DFT results

intermetallic Ti₂Co [No. 139], uniaxial strain ∥ [110]: -1.2% | PBEsol+DMFT | largest screened d-shell local moment in the paramagnetic phase 0.284 Bohr magnetons | maximum instantaneous local moment of a d shell 1.650 Bohr magnetons | m*/m_band 1.383
Li₄Co₃IrTe₈ (lithium cobalt iridium telluride) [No. 166] | PBEsol+DMFT | largest screened d-shell local moment in the paramagnetic phase 0.135 Bohr magnetons | maximum instantaneous local moment of a d shell 1.319 Bohr magnetons | m*/m_band 1.137